Crystal  Case  Method  Remark  Result
clean (100)-oriented TiN surface  reaction [C2H5S]* + Ru(tmm)(CO)3 → [C2H5S]Ru(tmm)(CO)2* + CO (Ru(tmm)(CO)3 = tricarbonyl(trimethylenemethane)ruthenium) at a full inhibitor layer of diethyl sulfide (bound by Et2S → C2H5S* + C2H5*; 2.2 per nm²), 1.78 nm² supercell  rev-vdW-DF2//r²SCAN+rVV10  not checked against measurements; other bonds change too  ΔE_r for forming the adsorbed products from the non-interacting reactants -0.02 eV
OH-terminated amorphous HfO2 (6.7 OH nm⁻²)  reaction OctSH → C8H17S* + H* (by S-H scission; OctSH = 1-octanethiol), 2.39 nm² supercell  r²SCAN+rVV10  this method missed its lab check on barriers; one patch of a glass that a learned potential made  activation energy E_a referenced to the adsorbed state 0.39 eV; TS energy relative to separated reactants -1.14 eV